Simulation summary

DFT (r2SCAN) predicts that orthorhombic Hf₂ZnSb₂ (Immm, No. 71) has a volume of 21.5 Å³/atom.

DFT (r2SCAN) predicts that orthorhombic K₂Pt₄Zn₃ (Ibam, No. 72) has a volume of 22.2 Å³/atom.

DFT (PBE) gives BaPdP2 (Cmcm) a volume of 26.8 Å³/atom.

r2SCAN+rVV10 predicts that LiPdAuZn (I4/mmm) has a volume of 14.1 Å³/atom.